First-principles data

TiRuO$_{4}$ in No. 14
functional: DFT-r2SCAN
mass density: 5.67 g cm⁻³
formation energy with respect to competing phases: 13 meV per atom
atomization energy per atom: 5.97 eV per atom
electronic DOS g(E$_{F}$): 0.21 per eV per atom

(112) Mn$_{4}$PdPt$_{3}$ surface in No. 139
functional: DFT-r2SCAN
E$_{surf}$: 2.01 J/m²

Mg$_{2}$Ti$_{2}$Se$_{5}$ in No. 11
functional: r2SCAN+rVV10
largest local moment: 0.33 μ_B
saturation magnetisation μ_0M_s: 0.00 T

NiTiMoO$_{6}$ in No. 163
functional: r2SCAN+U
mean atomic volume: 10.2 Å³ per atom

Fe$_{12}$Pd$_{4}$N$_{3}$ in No. 229
functional: DFT-r2SCAN
mass density: 8.51 g cm⁻³
formation energy with respect to competing phases: 30 meV per atom
atomization energy per atom: 4.67 eV per atom
electronic DOS g(E$_{F}$): 0.54 per eV per atom

Mn2Co3Al in Cmmm, (041) surface
functional: DFT-r2SCAN
electron work function: 3.94 eV

Cr$_{5}$Si$_{3}$ in No. 193
functional: DFT-PBEsol
magnetic moment: 0.00 Bohr magnetons per atom

WC-type TaN
functional: derived from r2SCAN and from the RPA on formation and cohesion (on r2SCAN's orbitals)
unsigned error in the DFT E$_{form}$ relative to RPA: 0.08 eV per atom